DFT results

When beta-bismuth tetratitanate(110) surface (Bi-terminated, with O beneath, from the bulk band edges) is calculated with HSE, the ionization potential is 6.85 eV.
When thallium pyrovanadate(10-11) surface (P-3m1) (terminated by 2 O, with Tl beneath, from the bulk band edges) is calculated with HSE, the ionization potential is 5.99 eV.
When skutterudite Co2Ge3S3(10-11) surface (R-3) (GeS2-terminated, with Ge beneath, from the bulk band edges) is calculated with r²SCAN, the ionization potential is 4.74 eV.
When the (011) surface of Na2ZrGe2O7 (P-1) (ending in O over Zr, from the bulk band edges) is calculated with HSE, the ionization potential is 6.90 eV.
When the (100) surface of BaCaSn2O6 (Pmn21) (ending in O over O and 2 Sn, from the bulk band edges) is calculated with HSE, the ionization potential is 6.93 eV.
When Pb3SnTe4(111) surface (P4/mmm) (SnTe-terminated, with PbTe beneath, from the bulk band edges) is calculated with HSE, the ionization potential is 4.37 eV.
When Ag2Cu(NO3)4(001) surface (P-1) (terminated by O (out of NO), with half a layer of O, N (out of NO), O, N (out of NO) and O beneath, from the bulk band edges) is calculated with r²SCAN, the ionization potential is 7.56 eV.
When the (11-1) surface of Rb3BAs2 (C2/c) (ending in Rb over As, from the bulk band edges) is calculated with r²SCAN+rVV10, the ionization potential is 3.02 eV.
We ran r²SCAN+rVV10 on CdGaSbS(01-18) surface (R3m) (terminated by half a layer of CdS, with GaSb beneath, from the bulk band edges) and found that its ionization potential is 4.86 eV.
When Sr2GaSbO6(001) surface (I4/m) (GaSbO4-terminated, with Sr2O2 beneath, from the bulk band edges) is calculated with r²SCAN, the ionization potential is 6.33 eV.
We ran HSE on the (100) surface of TiVF6 (Fm-3m) (ending in F over TiVF4, from the bulk band edges) and found that its ionization potential is 5.82 eV.
When marcasite-type iron diphosphide(010) surface (Pnnm) (P-terminated, with Fe beneath, from the bulk band edges) is calculated with HSE, the ionization potential is 6.37 eV.